Calculated properties

CoHf$_2$N$_2$ (I4/mmm), (001) surface plane, 5.8 Å thin film by PBEsol → surface energy 1.65 J/m2
Pt2Si (P31m), Sc substituting for Pt (11-fold site), 1 in 18 by PBEsol → density of states within about 0.4 eV of the Fermi level 0.217 states/eV per atom